Simulation summary

Calculations on Mo₂P₃O₁₂ [P1̄] with r2SCAN+U yield an average Bader volume per Mo atom of 9.9 Å3, an average Bader volume per P atom of 2.8 Å3 and an average Bader volume per O atom of 16.1 Å3.
Calculations on C10H18CoN2O8 [P21/c] with r2SCAN+rVV10 yield a band gap pressure coefficient of -23.4 meV/GPa, a calculated band gap volume deformation potential of 0.45 eV, a calculated volume deformation potential of the minimum direct band gap of 0.12 eV, a volume scaling exponent of the magnetic moment of -0.02 and a B of 19.3 GPa.